Calculated properties

BiIr2NbS8 in Pmn21, sheet, 2 layers by r2SCAN+D3(BJ)-ATM (remark: doubtful) → conduction band minimum below the vacuum level 5.66 eV
trigonal HfSTe in P3m1, No. 156, sheet, 4 layers by rVV10 (remark: doubtful) → workfunction 4.92 eV